DFT results

With PBEsol+D3(BJ), we obtain for MgCdZnTe₃ in P3m1 a mh* (harmonic average over directions) of 0.231 m₀.
With LDA, we obtain for zinc-blende SiGe a mh* (harmonic average over directions) of 0.164 m₀.
Calculations on cubic CdF₂ (external pressure of 12 GPa) with WC yield a mh* (harmonic average over directions) of 2.852 m₀.
With r2SCAN, we obtain for zinc-blende ZnS a mh* (harmonic average over directions) of 0.399 m₀. As measured, it has a hole mass of 0.59 m_e (zincblende, 300 K).
Calculations on rock-salt BaS in Fm-3m (+1.5% biaxial strain in the (111) plane) with PBE yield a mh* (harmonic average over directions) of 0.556 m₀, an energy relative to the unstrained structure of 3.402 meV atom⁻¹ and a mean biaxial stress (tension positive) of 1.049 GPa.
With PBEsol+D3(BJ), we obtain for GaAl2P2As in P3m1 (+3% biaxial strain in the (0001) plane) a mh* (harmonic average over directions) of 0.255 m₀, an energy relative to the unstrained structure of 20.52 meV atom⁻¹ and a mean biaxial stress (tension positive) of 5.056 GPa.
With AM05, we obtain for tetragonal SiS2 in I-42d (on the lattice of GeS2) a mh* (harmonic average over directions) of 1.219 m₀.
With PBEsol, we obtain for Sc₂GaN₃ in I4/mmm a mh* (harmonic average over directions) of 0.342 m₀.
Calculations on Al₂AsSb in P4̄m2 (external pressure of 2 GPa) with WC yield a mh* (harmonic average over directions) of 0.196 m₀.
With GLLB-SC, we obtain for HgBe2S3 in P3m1 a mh* (harmonic average over directions) of 0.655 m₀.
Calculations on InAl₂PAs₂ in I4̄m2 with r2SCAN yield a mh* (harmonic average over directions) of 0.249 m₀.
With PBEsol, we obtain for zinc-blende AlAs in F-43m (-1% biaxial strain in the (111) plane) a mh* (harmonic average over directions) of 0.239 m₀, an energy relative to the unstrained structure of 2.374 meV atom⁻¹ and a mean biaxial stress (tension positive) of -1.632 GPa.